DFT results

We ran mBEEF on Sc3S2(0001) surface in R-3c (film 5.8 angstroms in thickness) (remark: doubtful: it includes the strain energy of another functional's geometry) and found that its surface energy γ is 1.07 J/m².
When the (101) surface of Ti4Rh5Al in P4/mmm (11.5 Å film) is calculated with GGA-PBEsol, the surface energy γ is 2.53 J/m².
We ran r²SCAN on Cu8CaAs4(101) surface in I4/m (film 3.6 angstroms in thickness) and found that its surface energy γ is 0.92 J/m².
We ran GGA-PBEsol on Ga2InN2As(100) surface in Imm2 (film 5.2 angstroms in thickness) and found that its surface energy γ is 0.91 J/m².
We ran GGA-PBEsol on Ni2YbP2(100) surface in I4/mmm (film 11.5 angstroms in thickness) and found that its surface energy γ is 1.68 J/m².
When Hf5CN4(100) surface in C2/m (film 18.5 angstroms in thickness) is calculated with r²SCAN, the surface energy γ is 2.60 J/m².
When Sn3YLa4(101) surface in I4/mcm (film 11.1 angstroms in thickness) is calculated with r²SCAN, the surface energy γ is 0.89 J/m².
We ran BEEF-vdW on Co8Mo(001) surface in I4/mmm (film 7.0 angstroms in thickness) (remark: doubtful: it includes the strain energy of another functional's geometry) and found that its surface energy γ is 2.64 J/m².
When the (100) surface of Ti3MoGa2 in Cmmm (6.4 Å film) is calculated with SG4 (remark: doubtful: it includes the strain energy of another functional's geometry), the surface energy γ is 2.41 J/m².
We ran r²SCAN on half-Heusler RhTiSb(110) surface (film 6.4 angstroms in thickness) and found that its surface energy γ is 1.71 J/m².
We ran BEEF-vdW on the (001) surface of Rh2In9 in P21/c (14.5 Å film) (remark: doubtful: it includes the strain energy of another functional's geometry) and found that its surface energy γ is 0.62 J/m².
When Mn4MoV5(101) surface in P4/mmm (film 8.5 angstroms in thickness) is calculated with r²SCAN, the surface energy γ is 3.57 J/m².